Calculated properties

crystal	symmetry	method	remark	total magnetic moment per atom [μB per atom]
orthorhombic TlIn3Br4	No. 38	optB86b-vdW	-	0.00
Hg2WO2(TeO3)2	C2/c	HSE06	-	0.00
tetragonal Sc4Zr4Pt7Cu	No. 123	PBEsol	-	0.00
tetragonal AgHoTe2	No. 113	r²SCAN+rVV10	4f moments left out	0.00
YHf2H6	I4/mmm	r2SCAN	-	0.00
In5Cr3O12	I213	r²SCAN+U	-	0.45
monoclinic Li2SnO3	No. 15	HSE06	-	0.00
monoclinic In3Te4I	No. 8	r²SCAN+rVV10	-	0.00
monoclinic AlB2P3O12	No. 9	r²SCAN+rVV10	-	0.00
orthorhombic Cs2SrHgSb2	No. 26	r²SCAN+rVV10	-	0.00
Ra2CuHg	R3m	r2SCAN	-	0.00
tetragonal Sr3ZnTa2O9	No. 123	r2SCAN	-	0.00